a slab model of the orthorhombic Pca21 ZrO2 (101) surface (free-standing, 8 cation layers) (polar axis c, at +3% biaxial strain, with 1 × (OH⁻ added on the positive face and H⁺ added on the negative face) per 39 Å² cell) was studied in r²SCAN on r²SCAN+rVV10 geometries (remark: not checked against measurements; sensitive to the arrangement of H), where its vacuum level (VL) offset of the +P face with respect to the −P face equals 1.57 eV.

a free-standing (111) film of 5 cation layers cut from polar orthorhombic (Pca21) Hf0.5Zr0.5O2 (polar axis c, Hf and Zr in alternate planes, with 1 × (O replaced by 2 Cl) on each face per 45 Å² cell) was studied in r²SCAN+rVV10 (remark: not checked against measurements; it may have no barrier to the lower form; only metastable), where its vacuum level (VL) offset of the +P face with respect to the −P face equals -2.21 eV and its IP − IP_bare (each from the bulk valence band edge and averaged over both faces) equals 0.59 eV.

Within PBEsol on r²SCAN+rVV10 geometries, a slab model of the orthorhombic Pca21 HfO2 (011) surface (free-standing, 8 cation layers) (polar axis c, in-plane lattice relaxed, with areas as cut, with 1 × (OH⁻ added on the positive face and H⁺ added on the negative face) per 37 Å² cell) (remark: not checked against measurements; sensitive to the arrangement of H) is found to have a vacuum level (VL) offset of the +P face with respect to the −P face of 0.90 eV.